compound  space group  case  functional  distance from the Pt atom to its nearest neighbour, N (charge -1) [Å]  displacement of the Pt atom from the lattice site (charge -1) [Å]  distance from the Pt atom to its nearest neighbour, N (charge -3) [Å]  displacement of the Pt atom from the lattice site (charge -3) [Å]  distance from the Pt atom to its nearest neighbour, O (charge -4) [Å]  displacement of the Pt atom from the lattice site (charge -4) [Å]
Si2ON2  Cmc21  Pt on Si's site  DFT-r2SCAN  1.99  0.45  2.04  0.73  2.06  0.83